[HSE06+D3(BJ)] laitakarite (Bi4Se3), C dopant on a Se site (C_Se) (3-fold site), 1 in 12 (remark: doubtful): total magnetic moment per cell = 0.249 Bohr magnetons, largest on-site spin moment = 0.019 Bohr magnetons